* isolated Mo adatom on strained Au(111) (in-plane εxx = εyy = −1.5%): r2SCAN+rVV10 shortest distance to an Au atom at the transition state of the lowest-barrier hop 2.68 angstrom, transition-state height above the clean surface's topmost atom, for the lowest-barrier hop 2.09 angstrom, q_Bader at the saddle point of the easiest hop 0.69 e, abs(μ_spin) on the adatom (Hirshfeld, easiest-hop saddle) 4.22 μ_B